Q: What does r2SCAN give for the (110) surface of Mg6Sn2Ge [Immm] (ending in 3 Mg over Sn2Ge, from the bulk band edges)?
A: The EA is 2.90 eV.

Task: estimate the HSE06 result for the (013) surface of Ag2 O2 Pd1 [No. 71] (O-terminated, with Ag beneath, from the bulk band edges).
Answer: EA 4.97 eV

Task: estimate the HSE06 result for the (110) surface of Cu1 Ga1 Se1 Te1 [No. 24] (CuGaSe2-terminated, with CuGaTe2 beneath, from the bulk band edges).
Answer: EA 4.15 eV

Q: What does r²SCAN+rVV10 give for the (201) surface of Ba5 Sb4 [No. 64] (terminated by a half layer of Ba, with Ba and 2 Sb beneath, from the bulk band edges)?
A: The EA is 2.63 eV.